Computed values

formula & case & functional & remark & E(+1/0) − E$_{V}$, with E$_{V}$ of Ge [eV] \\
\hline
Ge monovacancy near the interface between HfO$_{2}$ and Ge(001) & 3.2 Å into the Ge from interface 1, the upper (001) face of Ge against HfO2, at a site bonded to 4 Ge & TASK & one site in one model; a metastable level in HSE06; includes a wider rearrangement of the stack; an unsure charge correction; the same calculation in HSE06 missed its lab check & 0.68 \\